Calculated properties

Calculations on TaNbSi₃C₅ (space group P3m1, trigonal) (uniaxially strained by +2% along [11̄00], zero transverse strain) with DFT (r2SCAN) yield a N(E) within ~0.2 eV of E_F of 0.300 states/eV per atom, a strain energy of 5.927 meV/atom and a longitudinal stress in uniaxial tension (+) or compression (−) of 8.023 GPa.

Calculations on hcp Al (uniaxial strain ε = -0.8% along [0001]) with DFT (LDA) yield a N(E) within ~0.2 eV of E_F of 0.417 states/eV per atom and a mean Fermi speed of 14.64 10⁵ m/s.

With hybrid DFT (HSE06), we obtain for PdCu₄Mg₃Zn (space group Fmm2, orthorhombic) a N(E) within ~0.2 eV of E_F of 0.254 states/eV per atom.

With LAK, we obtain for ZrAgF₆ (space group Fm3̄m, cubic) a N(E) within ~0.2 eV of E_F of 0.753 states/eV per atom.

With PBEsol+U+SOC, we obtain for half-Heusler TbPtBi (at the lattice parameters of TbPtSb) a N(E) within ~0.2 eV of E_F of 0.029 states/eV per atom, a maximum local spin moment of 5.875 Bohr magnetons and a maximum on-site orbital magnetic moment (absolute value) of 1.427 Bohr magnetons.

With mTASK, we obtain for La₂Ag₃AlSn₄ (space group P4̄m2, tetragonal) a N(E) within ~0.2 eV of E_F of 0.154 states/eV per atom.

Calculations on CuO (space group Cmce) (started as Cmc21) with DFT (LDA) (remark: doubtful: differences from other cells or methods may come from unequal k-meshes, smearings or other settings) yield a N(E) within ~0.2 eV of E_F of 0.852 states/eV per atom.

Calculations on LaPd₆As (space group P4/mmm, tetragonal) with OFR2 yield a N(E) within ~0.2 eV of E_F of 0.445 states/eV per atom.

With AM05, we obtain for Sc₅RhAu₄ (space group P4/mmm, tetragonal) a N(E) within ~0.2 eV of E_F of 0.736 states/eV per atom.

With DFT (LDA), we obtain for Mg3Pd4Al (space group I4/mmm) a N(E) within ~0.2 eV of E_F of 0.396 states/eV per atom.

With OFR2, we obtain for TaNbCo₆ (space group Pmm2, orthorhombic) a N(E) within ~0.2 eV of E_F of 0.929 states/eV per atom, a spin polarization around the Fermi energy of -40.05 % and a maximum local spin moment of 1.210 Bohr magnetons.

Calculations on Tm₃PbSi (space group Pm3̄m, cubic) with DFT (r2SCAN) yield a N(E) within ~0.2 eV of E_F of 2.873 states/eV per atom, a spin polarization around the Fermi energy of -95.13 % and a maximum local spin moment of 1.573 Bohr magnetons.

Calculations on TiCo (space group Pm3̄m, cubic) (uniaxial strain ε = -1.2% along [111]) with WC yield a N(E) within ~0.2 eV of E_F of 1.153 states/eV per atom, a mean Fermi speed of 3.209 10⁵ m/s, a spin polarization around the Fermi energy of 9.08 %, a maximum local spin moment of 0.768 Bohr magnetons, a strain energy of -8.628 meV/atom and a longitudinal stress in uniaxial tension (+) or compression (−) of -2.254 GPa.

With DFT (r2SCAN), we obtain for FeTi₂Si₂ (space group Immm, orthorhombic) (+3% [001]/[010] shear strain) a N(E) within ~0.2 eV of E_F of 0.686 states/eV per atom, a strain energy of 5.225 meV/atom and a σ_shear of 4.062 GPa.

Calculations on Zr4Cr2IrRh (space group P4/mmm) (on the lattice of Nb4Cr2IrRh) with DFT-PBEsol yield a N(E) within ~0.2 eV of E_F of 0.824 states/eV per atom, a spin polarization around the Fermi energy of -4.62 % and a maximum local spin moment of 0.392 Bohr magnetons.

With AM05, we obtain for Zr₂PtRu₃Si₄ (space group P4̄m2, tetragonal) a N(E) within ~0.2 eV of E_F of 0.636 states/eV per atom.

With hybrid DFT (HSE06), we obtain for NaUO₄ (space group R3̄m, rhombohedral) a N(E) within ~0.2 eV of E_F of 0.156 states/eV per atom.

With AM05, we obtain for MoP₂ (space group Cmc2₁, orthorhombic) (under biaxial strain of +1.6% in the (001) plane, other dimensions fixed) a N(E) within ~0.2 eV of E_F of 0.187 states/eV per atom.

With HSE12, we obtain for CrOsCo4Al2 (space group R-3m) a N(E) within ~0.2 eV of E_F of 0.298 states/eV per atom, a spin polarization around the Fermi energy of -26.83 % and a maximum local spin moment of 2.495 Bohr magnetons.

With HSE12, we obtain for Fe₃Cu₄ (space group R3, rhombohedral) ((101̄0) plane strained biaxially by +1.5%) (remark: doubtful: the cells may be in different spin or electronic states, so their differences needn't come from the stated change) a N(E) within ~0.2 eV of E_F of 0.255 states/eV per atom, a spin polarization around the Fermi energy of -19.99 % and a maximum local spin moment of 3.271 Bohr magnetons.

With HSE06+D3(BJ), we obtain for HfTaSnSe₆ (space group Cm, monoclinic) (at 4.5 GPa) a N(E) within ~0.2 eV of E_F of 0.148 states/eV per atom.

With DFT (LDA), we obtain for VNiGe (space group P-6m2) (+4.5% shear strain between [0001] and [1-100]) a N(E) within ~0.2 eV of E_F of 1.049 states/eV per atom and a mean Fermi speed of 1.839 10⁵ m/s.

Calculations on antiperovskite Sc₃InN (space group Pm3̄m, cubic) ((111) plane strained biaxially by +2.4%) with DFT (LDA) yield a N(E) within ~0.2 eV of E_F of 0.508 states/eV per atom.

Calculations on YTiPt₆ (space group P4/mmm, tetragonal) (+2.25% [110]/[001] shear strain) with r2SCAN+SOC yield a N(E) within ~0.2 eV of E_F of 0.494 states/eV per atom, a strain energy of 2.729 meV/atom and a σ_shear of 2.428 GPa.

Calculations on HfVSb (space group I4/mmm, tetragonal) with MS0 yield a N(E) within ~0.2 eV of E_F of 0.504 states/eV per atom.

Calculations on RbKCu₂F₆ (space group I422, tetragonal) (at 4 GPa) with DFT-PBEsol yield a N(E) within ~0.2 eV of E_F of 0.329 states/eV per atom, a spin polarization around the Fermi energy of -1.32 % and a maximum local spin moment of 0.102 Bohr magnetons.

Calculations on Ti₂Co₃NiSiGe₃ (space group P1, triclinic) (uniaxial strain ε = -2% along [100]) with r2SCAN+SOC yield a N(E) within ~0.2 eV of E_F of 0.671 states/eV per atom.

Calculations on SnInO4 (space group I-4m2) (-3.6% biaxial strain in the (110) plane) with DFT-PBEsol yield a N(E) within ~0.2 eV of E_F of 1.127 states/eV per atom, a strain energy of 10.44 meV/atom and a ⟨σ_∥⟩ (tension positive) of -3.130 GPa.

Calculations on Nb2Co4Al3 (space group P-3m1) with DFT (r2SCAN) yield a N(E) within ~0.2 eV of E_F of 0.433 states/eV per atom, a spin polarization around the Fermi energy of 26.82 % and a maximum local spin moment of 1.475 Bohr magnetons.

With DFT (r2SCAN), we obtain for ScTiCu (space group P-62m) a N(E) within ~0.2 eV of E_F of 0.833 states/eV per atom, a spin polarization around the Fermi energy of 46.79 % and a maximum local spin moment of 0.810 Bohr magnetons.

With DFT (LDA), we obtain for RbRuS₂ (space group C2/c, monoclinic) (at 1.5 GPa) (remark: doubtful: the average over energy may be far from the value at the Fermi level itself, and can even change the other way) a N(E) within ~0.2 eV of E_F of 0.613 states/eV per atom.

Calculations on Sc₂In₂SbTe₃ (space group Imm2, orthorhombic) with hybrid DFT (HSE06) yield a N(E) within ~0.2 eV of E_F of 0.229 states/eV per atom.